{"compound": "InCdPS", "space_group": "R3m, no. 160", "system": "temperature: 300", "method": "PBEsol", "c-axis lattice thermal conductivity at 300 K (BTE, PBEsol) [W/m·K]": 17.32}